Computed values

1. HfZr2NiRu2Al3 (space group Amm2): r2SCAN meta-GGA Vzz(Hf) 13.4 ×10²¹ V/m², asymmetry parameter of the electric field gradient at Hf 0.56, Hf quadrupolar coupling constant CQ (absolute value) 1088 MHz, highest zero-field quadrupole resonance frequency of the Hf nuclei 225 MHz, Vzz(Zr) 5.00 ×10²¹ V/m², asymmetry parameter of the electric field gradient at Zr 0.62
2. TiIrGa2 (space group No. 63): r2SCAN meta-GGA N_3d(EF) of Ti in states/(eV·Ti atom) 0.93, N_5d(EF) of Ir in states/(eV·Ir atom) 0.33, N_4s(EF) of Ga in states/(eV·Ga atom) 0.014, N_4p(EF) of Ga in states/(eV·Ga atom) 0.15
3. AgGa7 (space group Fm-3m): r2SCAN meta-GGA n(Ag 4d) per atom summed over filled states 9.7, silver 4d band centre (filled states only, Fermi level at zero) -5.31 eV, n(Ga 4s) per atom summed over filled states 1.2, gallium 4s band centre (filled states only, Fermi level at zero) -5.30 eV, n(Ga 4p) per atom summed over filled states 1.9, gallium 4p band centre (filled states only, Fermi level at zero) -4.43 eV
4. MoNi12Zn3 (space group No. 123): r2SCAN meta-GGA formation enthalpy -0.1 eV atom⁻¹
5. CaSO4·2H2O (space group No. 15): r2SCAN+rVV10 calculated electronic band gap 6.3 eV
6. Y2RhZn (space group No. 38): r2SCAN meta-GGA CIELAB lightness L* 79, redness (a*) 1, colour coordinate b* 4, CIELAB chroma C* 4
7. NaAcPdO3 (space group No. 71): r2SCAN shifted to the HSE06 gap long-wavelength limit of the optical refractive index n∞ 2.28, clamped-ion dielectric permittivity ε(∞) 5.18, optical constant n at 589 nm 2.43, Δn(λ → ∞) 0.289, 589 nm birefringence 0.424, optical absorption edge at 1 μm⁻¹ (direct transitions only) 2.73 eV
8. Y5Mg5Fe4Al12Si6 (space group No. 123), Fe-57 Moessbauer spectrometry: r2SCAN meta-GGA isomer shift at Fe nuclei relative to bcc Fe 0.22 mm/s, Fe quadrupole splitting -0.66 mm/s, Vzz(Fe) -3.63 ×10²¹ V/m², asymmetry parameter of the electric field gradient at Fe 0.74, atomic-sphere spin moment ms(Fe) 1.16 Bohr magnetons
9. V2Te3 (space group No. 12): r2SCAN+rVV10 mean Bader atomic volume of vanadium 12.3 Å^3, mean Bader atomic volume of tellurium 32.3 Å^3
10. CaHf15O31 (space group No. 1): HSE06 hybrid DFT calculated electronic band gap 5.1 eV
11. CuMgInTe3 (space group No. 8): r2SCAN+rVV10 mean Bader atomic volume of copper 17.4 Å^3, mean Bader atomic volume of magnesium 7.7 Å^3, mean Bader atomic volume of indium 24.6 Å^3, mean Bader atomic volume of tellurium 45.5 Å^3
12. Cu3Ag5 (space group P4mm): r2SCAN meta-GGA N_3d(EF) of Cu in states/(eV·Cu atom) 0.086, N_4d(EF) of Ag in states/(eV·Ag atom) 0.042